First-principles data

At the PET-MAD-S 1.6 (machine-learned potential) level, Lu3InC (space group Pm-3m) shows a formation energy of -0.7 eV atom⁻¹.

At the PET-OMAD-S+D3(BJ) (machine-learned potential) level, InAl4AsPSb3 (space group P1) (P1 configuration, 80% heteroatomic pairs) shows a formation energy of -0.1 eV atom⁻¹.

According to RPA@r2SCAN, dipotassium pentaselenide (space group C2/m) has a formation energy of -0.7 eV atom⁻¹.

At the PBEsol level, YAgSeTe (space group R-3m) shows a formation energy of -1.0 eV atom⁻¹.